Calculated properties

Task: estimate the G0W0@ωB97X-D3(BJ)//ωB97X-D3(BJ) result for gaseous SnMe(NMe2)2 (name: bis(dimethylamido)(methyl)tin) (remark: not checked against measurements).
Answer: binding energy of occupied level 13, counted from the highest, with levels of like energy grouped 14.8 eV, binding energy of occupied level 14, counted from the highest, with levels of like energy grouped 15.1 eV, binding energy of occupied level 15, counted from the highest, with levels of like energy grouped 15.6 eV, binding energy of occupied level 16, counted from the highest, with levels of like energy grouped 16.4 eV, binding energy of occupied level 17, counted from the highest, with levels of like energy grouped 19.8 eV and binding energy of occupied level 18, counted from the highest, with levels of like energy grouped 20.0 eV

Q: What does HSE06-D3(BJ)//r²SCAN+rVV10 give for the reaction N-H* + Mg(EtCp)2 → N-Mg(EtCp)* + EtCpH (first ligand exchange) on β-phase Si3N4(0001) at coverages of 6.0 NH2 nm⁻² and 6.0 NH nm⁻² (slab area 1.50 nm² per cell)?
A: The slab LUMO energy relative to vacuum after the reaction step (any gaseous product removed) is -1.18 eV.